Computed values

formula	symmetry	method	remark	formation energy referenced to the R-3m phases of Mg2Pt3Si and Zn2Pt3Si [meV per atom]
MgZnPt3Si	R3m	DFT-LDA	doubtful: it includes the strain energy of another functional's geometry	-15.63